When BaNb2O11V2 [R-3m] is calculated with r2SCAN with spin–orbit coupling, the valence-band spin-splitting energy is 0.00 meV, the α (VB spin splitting) is 0.00 eV Å, the CB spin splitting is 0.00 meV and the spin-splitting parameter α of the conduction band is 0.00 eV Å.
We ran DFT (r2SCAN) on Ca2Ni4RhSb3 [P-4m2] and found that its stiffness coefficient c11 is 142 GPa, its stiffness coefficient c12 is 51.9 GPa, its stiffness coefficient c13 is 96.6 GPa, its stiffness coefficient c33 is 151 GPa and its stiffness coefficient c66 is 27.4 GPa.
We ran DFT (r2SCAN) on PPd2Sn [Pnma] and found that its L* value is 83, its CIELAB a* is 0.00, its b* value is 4 and its C* (CIELAB color) is 4.
When NbSiTc [P-62m] is calculated with DFT (r2SCAN), the E_form is -0.68 eV/atom.
We ran DFT (r2SCAN) on AgMoO6Sb [P-31c] and found that its Mo–O nearest-neighbor distance is 1.93 Å, its Sb–O nearest-neighbor distance is 1.99 Å and its Ag–O nearest-neighbor distance is 2.46 Å.
We ran r2SCAN+rVV10 on AgCl6RbY [C2] and found that its energy separation to the next valence band of the same spin is 0.20 eV.
When ErFe3(BO3)4 [R32] is calculated with r2SCAN+U, the Vzz at the Fe nucleus is -1.89 ×10²¹ V/m² and the asymmetry parameter of the electric field gradient at Fe is 0.41.
When AtO2Ta [Cmcm] is calculated with r2SCAN+rVV10 shifted to the HSE06 gap, the long-wavelength index of refraction is 2.69, the ion-clamped dielectric constant is 7.25, the index of refraction at 589 nm is 2.78, the long-wavelength Δn is 0.049, the birefringence at a wavelength of 589 nm is 0.847 and the direct absorption onset at α = 1 μm⁻¹ is 1.43 eV.